| crystal | symmetry | case | theory | result |
|---|---|---|---|---|
| Co2Si | Pnma | - | hybrid DFT (HSE06) | density of electronic states g(E) within roughly 0.4 eV on either side of the Fermi level 0.322 states/eV per atom; spin polarization ratio near the Fermi energy -27.00 %; maximum local spin moment 1.406 μB |
| PtZn3 | No. 12 | - | BEEF-vdW | density of electronic states g(E) within roughly 0.4 eV on either side of the Fermi level 0.289 states/eV per atom |
| trigonal BaSi2 | P-3m1 | Na substituting for Ba, 5.56% Na | vdW-DF3-opt2 | density of electronic states g(E) within roughly 0.4 eV on either side of the Fermi level 0.320 states/eV per atom |
| Ni6ZnAl8 | No. 148 | - | DFT (LDA) | density of electronic states g(E) within roughly 0.4 eV on either side of the Fermi level 0.322 states/eV per atom |
| TiNb4TaC6 | P1 | neutral Nb vacancy (site 1 of 4), 36-atom cell | DFT (LDA) | density of electronic states g(E) within roughly 0.4 eV on either side of the Fermi level 0.309 states/eV per atom |
| TaCu3Zn2 | No. 123 | neutral H_i, simulation box of 24 atoms | mBEEF | density of electronic states g(E) within roughly 0.4 eV on either side of the Fermi level 0.353 states/eV per atom |
| Ti5Sn2 | No. 12 | - | DFT (PBEsol) | density of electronic states g(E) within roughly 0.4 eV on either side of the Fermi level 1.154 states/eV per atom |
| NbCoP | No. 157 | - | DFT (r2SCAN) | density of electronic states g(E) within roughly 0.4 eV on either side of the Fermi level 0.708 states/eV per atom |
| Mg4Au3Ga | P4/mmm | Si substituting for Ga, 1 in 4 | BEEF-vdW | density of electronic states g(E) within roughly 0.4 eV on either side of the Fermi level 0.312 states/eV per atom |
| V2MoRuCN | C2 | - | DFT (PBEsol) | density of electronic states g(E) within roughly 0.4 eV on either side of the Fermi level 0.663 states/eV per atom; energy relative to the composition-weighted average of Mo3RuCN and V3RuCN in their Imm2 forms -0.904 meV per atom |
| Ti2AlC MAX phase | P63/mmc | Y substituting for Ti, 1 in 16 | DFT (PBEsol) | density of electronic states g(E) within roughly 0.4 eV on either side of the Fermi level 0.457 states/eV per atom |
| Ti2TaSb | P42/mmc | neutral Ti-on-Sb antisite, 32-atom cell | r2SCAN+SOC | density of electronic states g(E) within roughly 0.4 eV on either side of the Fermi level 1.172 states/eV per atom |
| La2PoTe | No. 123 | - | DFT (LDA) | density of electronic states g(E) within roughly 0.4 eV on either side of the Fermi level 0.791 states/eV per atom |
| Y8P3Se4S | No. 166 | neutral Se_i, simulation box of 32 atoms | vdW-DF-C09 | density of electronic states g(E) within roughly 0.4 eV on either side of the Fermi level 0.321 states/eV per atom |
| La5As4S | No. 69 | - | DFT (r2SCAN) | density of electronic states g(E) within roughly 0.4 eV on either side of the Fermi level 0.240 states/eV per atom |
| Ca4RhAu3 | No. 166 | neutral Rh_Au (14-fold site), simulation box of 32 atoms | DFT (r2SCAN) | density of electronic states g(E) within roughly 0.4 eV on either side of the Fermi level 0.428 states/eV per atom |